First-principles data

1. amorphous Al2O3 surface with an OH density of 7.2 nm⁻², reaction OH* + triazole → C2H2N3* + H2O (triazole = 1,2,4-triazole), 1.11 nm² supercell, gas pressure 10 Pa: transition-state theory on HSE06-D3(BJ)//r2SCAN+rVV10 (remark: r2SCAN+rVV10 missed its lab check on sticking probabilities; a lower path may exist; one patch of a glass that a learned potential made; other bonds change too; the slab has a lower form) log10 k_r (reverse reaction, k_r in s⁻¹) at 250 °C 11.6, log10 γ (γ = reaction probability per collision) at 250 °C -2.1
2. Fe(C5H5)2 (solid), molecular solid, space group: P21/c, formula units per primitive cell: 2: r2SCAN+rVV10//rev-vdW-DF2 (remark: the same calculation in rev-vdW-DF2 missed its lab check on differences between like compounds; melting and decomposition are ignored) common logarithm of the equilibrium vapor pressure in Pa at 0 °C -0.7, common logarithm of the equilibrium vapor pressure in Pa at 25 °C 0.5, common logarithm of the equilibrium vapor pressure in Pa at 50 °C 1.5, common logarithm of the equilibrium vapor pressure in Pa at 100 °C 3.2, T_subl at p_sat = 1 Torr 339 K
3. layer of atomic H on the Rh(111) surface, 14.2 H/nm²: BEEF-vdW on rescaled rev-vdW-DF2 geometries (remark: the same calculation in rev-vdW-DF2 missed its lab check on pure metals) mean adsorption energy per H atom (H taken from gaseous ½ H2, negative if exothermic) -0.28 eV
4. AlN, layered hexagonal, buckling suppressed by constraint, Y dopant on 16.7% of cation sites, in-plane cell vectors of the wurtzite phase's (0001) plane scaled by -3% biaxial strain, one special quasi-random Al40Y8N48 cell: DFT (r2SCAN) (remark: not checked against measurements) lattice constant a 3.131 Å, cell length c 5.603 Å
5. cubic RhAl (space group Pm-3m), isolated 1.8 nm thick (111) slab, 21 atomic planes, top and bottom surfaces terminated by aluminum: RPBE on rescaled r2SCAN geometries (remark: this method missed its lab check on elements' work functions) electron work function 4.47 eV
6. the reaction CHCHO* → CHCO* + H* on Mo(111): RPBE//rev-vdW-DF2 activation energy from the adsorbed reactant 0.77 eV
7. amorphous Ta2O5 with 4.7 OH per nm², H2O adsorbed on a full inhibitor layer of aniline (bound by aniline + OH* → C6H6N* + H2O; 3.9 per nm²), 1.27 nm² cell: optB88-vdW//r2SCAN+rVV10 (remark: r2SCAN+rVV10 missed its lab check on layers' densities and losses; one patch of a glass that a learned potential made; the slab has a lower form) energy change on adsorption of the intact molecule (negative if bound) -0.84 eV
8. reaction Ir(EtCp)(cod)(g) + 15 NH3(g) → Ir(s) + 15 HCN(g) + 51/2 H2(g), cod: 1,5-cyclooctadiene: rev-vdW-DF2 (remark: this method missed its lab check, putting depositions too far uphill) reaction energy from total electronic energies 32.77 eV, reaction free energy at 200 °C with each gas at 1 bar 10.90 eV, reaction free energy at 300 °C with each gas at 1 bar 7.57 eV, reaction free energy at 400 °C with each gas at 1 bar 4.18 eV
9. the gas-phase dissociation CF3SO3H → SO2(OH) + CF3, parent molecule: trifluoromethanesulfonic acid: B2GP-PLYP-D3(BJ)//ωB97X-D3(BJ) (remark: not checked against measurements) energy required to break the bond at T = 0 K 2.76 eV
10. Si-doped antipolar orthorhombic Pbca HfO2 with 6.25% of the cation sites occupied by Si, zero external stress, random alloy modelled by one Hf30Si2O64 SQS: DFT-LDA (remark: not checked against measurements) energy difference from the polar Pca2_1 phase, E − E(Pca2_1) 8.8 meV per formula unit
11. amorphous indium gallium zinc oxide (In:Ga:Zn = 2:3:1 in atomic ratio) with interstitial oxygen, Fermi level at the CBM, chemical potential set by ½O2, site forming a peroxide-type O–O dimer in the 0 charge state, with Ga neighbors at 1.93 and 1.96 Å from one atom and 2.00 and 2.07 Å from the other: hybrid DFT (HSE06) (remark: a learned potential made the glass; not checked against measurements, and a related check on crystals missed; one site in one model) ΔE_f (charge 0) 1.02 eV
12. F occupying the oxygen site in amorphous 1:3:6 In-Ga-Zn oxide, where the host O atom was bonded to Zn at 2.15 Å and to In at 2.12, 2.29 and 2.41 Å: hybrid DFT (HSE06) (remark: a learned potential made the glass; not checked against measurements; one site in one model) charge-state transition level (+/-) under the CBM -0.30 eV
13. clean Ru(0001) surface, band of the symmetric N-C stretch of CH3 bonded to N (mixed with the rock of CH3 bonded to N; 4 modes per cell) at the reacting site after the step Hf(NMe2)4 → Hf(NMe2)3* + NMe2*, lateral cell size 1.0 nm²: DFT (PBEsol) (remark: not checked against measurements; the product may have lower forms) IR intensity per cell with the field normal to the surface 38 km/mol
14. perovskite SrZrO3 with 4 Ba for Sr in 8 formula units, one quasi-random cell, stress-free, space group Pmm2, pseudocubic axes a ≤ b ≤ c: PBEsol on r2SCAN+rVV10 geometries (remark: not checked against measurements) site-averaged aa component of the Sr Born effective charge tensor 2.48 e, site-averaged b-axis Born effective charge of strontium 2.54 e, mean cc component of the Born effective charge tensor of Sr 2.69 e, site-averaged aa component of the Ba Born effective charge tensor 2.69 e, site-averaged b-axis Born effective charge of barium 2.66 e, mean cc component of the Born effective charge tensor of Ba 2.73 e
15. gas-phase reaction e + GeF2(NH2) → NH2⁺ + GeF2 + 2e: r2SCAN-D4//ωB97X-D3(BJ) (remark: not checked against measurements) thermodynamic threshold (T = 0 K) 12.53 eV
16. uncovered (111) face of CoSi2 with a terminal silicon–cobalt–silicon trilayer, surface Si atom (bonded to 3 Co and 2 Si, and to S of the adsorbate; level with the adsorbate-free surface's top heavy atom) beside intact adsorbed COS, adsorbed at a surface density of 0.91 × 10¹⁴ per cm²: r2SCAN ΔSCF on r2SCAN+rVV10 geometries (remark: its lab check passed, but had no case like this; at best metastable, as a reacted form is lower) Si 2p3/2 core-electron binding energy (CEBE) from E_F on a scale anchored to one measured line 99.46 eV, XPS chemical shift of Si 2p3/2 from the substrate component 0.07 eV, initial-state contribution to the Si 2p3/2 core-level shift relative to the substrate peak 0.12 eV, Si 2p3/2 final-state shift vs. the substrate line -0.05 eV